Computed values

Compound, Case, Method, Remark, Smallest-magnitude principal value of the ²⁹Si hyperfine tensor [MHz], Median-magnitude eigenvalue of A(²⁹Si) [MHz], ²⁹Si A-tensor eigenvalue of greatest magnitude [MHz]
4H-carborundum, "pair made of an Al atom occupying a Si lattice site and a F atom occupying a C lattice site (Al_Si–F_C), 4H polytype, charge +1, spin 1/2, on the hexagonal site of Si and the quasi-cubic site of C, about Cs symmetry, nucleus: Si with 4 C at 1.87 to 1.91 Å, 2.89 Å from the atom with the most spin, mean of 2 alike", HSE06, this charge is never the stable one; the isotropic part lacks core polarization, -24.7, -25.6, -28.8